Computed values

At the transition-state theory on optB88-vdW//r2SCAN+rVV10 (no better than guessing on published processes) level, the initial uptake of trichloro(cyclopentadienyl)hafnium after the inhibitor bis(dimethylamino)dimethylsilane (100 Pa; a full layer wherever it stays) on clean W(110) vs. amorphous SiO2 with 4.1 OH/nm² (precursor partial pressure 10 Pa) (remark: r2SCAN+rVV10 missed its lab check on sticking probabilities; first steps on ideal surfaces, not a film's selectivity; one patch of a glass that a learned potential made; the limits are for a further step that takes 1 s or no time; the slab has a lower form; this approach missed its lab check on selectivity; uptake on SiO2 may be too high; uptake on W(110) may be too high) shows a lower limit of log10 of the uptake rate on W(110) over that on SiO2 (150 °C) of -7.9 and a upper limit of log10 of the uptake rate on W(110) over that on SiO2 (150 °C) of -6.7.